3.5 C atoms/nm² at the interface between MnP-type NiSi(010) and MnP-type NiSi(010), listed from the bottom up, close-packed rows parallel by LAK + Landauer transport (remark: the same calculation in r2SCAN missed its lab check on sharp joins of pure metals; an idealized interface) => resistance-area product 1.11 fΩ m², average reflection probability R 38.0 %, conductance per area from the Landauer formula 0.3433 ×10¹⁵ S/m²